DFT results

low-density non-crystalline InGaZnO4 (mass density 4.75 g/cm³), O atom (bonded to 1 In and 2 Ga; to 1 In, 2 Ga and 1 Zn without the defect; 2.70 Å from the defect) at interstitial H (charge +1; as a hydroxyl; nearest metals Ga at 2.3 Å, Ga at 2.6 Å, In at 2.7 Å, Ga at 2.9 Å and Ga at 3.1 Å) by LAK on r²SCAN geometries (remark: such values missed their lab check; a learned potential made the glass; includes a lasting rearrangement of the glass) -> ¹⁷O C_Q 4.33 MHz
amorphous Ga-Zn-O with Ga:Zn = 5:1, O atom (bonded to 3 Ga; 3.94 Å from the defect) at an O vacancy (charge +2; the missing O was bonded to 4 Ga; nearest metals Ga at 1.9 Å, Ga at 2.1 Å, Ga at 2.2 Å, Ga at 2.4 Å and Ga at 3.6 Å) by HSE06 on r²SCAN geometries (remark: such values missed their lab check; a learned potential made the glass) -> ¹⁷O C_Q 5.48 MHz
a-InGaZnO (In:Ga:Zn = 4:2:3), O atom (bonded to 2 In and 1 Zn; to 3 In and 1 Zn without the defect; 2.52 Å from the defect) at an O vacancy holding two H (charge +2; as one H on metal and a hydroxyl; the missing O was bonded to 1 In, 1 Ga and 2 Zn; nearest metals Ga at 1.8 Å, Zn at 2.1 Å, In at 2.5 Å, Zn at 2.9 Å and Zn at 3.5 Å) by HSE06 on r²SCAN geometries (remark: such values missed their lab check; a learned potential made the glass) -> ¹⁷O C_Q 5.14 MHz
a-InGaZnO (In:Ga:Zn = 1:3:6), O atom (bonded to 1 In, 2 Ga and 1 Zn; 2.89 Å from the defect) at an O vacancy (charge 0; the missing O was bonded to 1 Ga and 2 Zn; nearest metals Zn at 1.6 Å, Ga at 1.6 Å, Zn at 2.2 Å, Zn at 2.6 Å and Ga at 3.3 Å) by LAK on r²SCAN geometries (remark: such values missed their lab check; a learned potential made the glass) -> ¹⁷O C_Q 3.56 MHz
a-InGaZnO (In:Ga:Zn = 2:2:1), O atom (bonded to 2 In and 1 Ga; 3.91 Å from the defect) at interstitial H (charge +1; as a hydroxyl; nearest metals Ga at 2.3 Å, Ga at 2.5 Å, Ga at 2.6 Å, In at 2.7 Å and In at 3.5 Å) by LAK on r²SCAN geometries (remark: such values missed their lab check; a learned potential made the glass; includes a lasting rearrangement of the glass) -> ¹⁷O C_Q 5.09 MHz
amorphous In-Ga-O with In:Ga = 1:1, O atom (bonded to 1 In and 2 Ga at 1.84 to 2.11 Å), quenched, defect-free, sample ID 1 by HSE06 on r²SCAN geometries (remark: such values missed their lab check; a learned potential made the glass) -> ¹⁷O C_Q 5.43 MHz
a-InGaZnO (In:Ga:Zn = 1:3:2), O atom (bonded to 2 Ga and 1 Zn at 1.81 to 2.02 Å), quenched, defect-free, sample ID 4 by r²SCAN (remark: such values missed their lab check; a learned potential made the glass) -> ¹⁷O C_Q 5.56 MHz, asymmetry parameter of the nuclear quadrupole interaction 0.10
amorphous In-Ga-Zn oxide (In:Ga:Zn = 1:1:2), O atom (bonded to 1 In, 1 Ga and 1 Zn; 2.73 Å from the defect) at interstitial H (charge -1; as H on metal; nearest metals Ga at 1.6 Å, Ga at 2.4 Å, In at 2.4 Å, Zn at 2.5 Å and Zn at 3.2 Å) by LAK on r²SCAN geometries (remark: such values missed their lab check; a learned potential made the glass; usually not the lowest form at this charge) -> ¹⁷O C_Q 3.49 MHz